Computed values

| Compound | Space group | System | Theory | Result |
|---|---|---|---|---|
| Li4CuAgSb2 (lithium copper silver antimonide) | #115 | - | r²SCAN | density 5.46 g/cm³; energy above competing phases 21 meV/atom; cohesive energy 2.76 eV/atom |
| cubic antiperovskite Sr3SiO | - | temperature: 300, bands: hse06, doping: 20 | Boltzmann transport at a constant relaxation time (r2SCAN's bands fitted to HSE06's, with spin-orbit coupling) | Seebeck coefficient with 10²⁰ holes per cm³ at 300 K from the bands alone 57 μV/K; conductivity mass with 10²⁰ holes per cm³ at 300 K 0.16 mₑ; complexity factor with 10²⁰ holes per cm³ at 300 K 4.0; peak power factor with holes at 300 K for 10 fs 6.3 μW/(cm K²); peak power factor with holes at 300 K for 10 fs along the best axis 6.3 μW/(cm K²); ratio of the best axis's peak power factor with holes at 300 K to the worst axis's at that doping 1.0 |